We ran r2SCAN molecular dynamics on the recoil ejection of F from the surface of initially bare amorphous InGaZnO4, then modified (O replaced by 2 F: 0.9 per nm²) (kick along the outward normal to the F atom, which has 1 F-In and 1 F-Ga bonds to the surface and is outermost, 1.16 nm² cell at 0 K, one trajectory after a recoil of 6.613 eV) (remark: a learned potential made the glass) and found that its restoring force on the fluorine atom at t = 6.74 fs is 2.87 eV/Å, its restoring force on the fluorine atom at t = 14.35 fs is 2.76 eV/Å, its restoring force on the fluorine atom at t = 21.78 fs is 2.18 eV/Å, its restoring force on the fluorine atom at t = 32.32 fs is 1.34 eV/Å, its restoring force on the fluorine atom at t = 44.68 fs is 0.73 eV/Å and its restoring force on the fluorine atom at t = 58.57 fs is 0.43 eV/Å.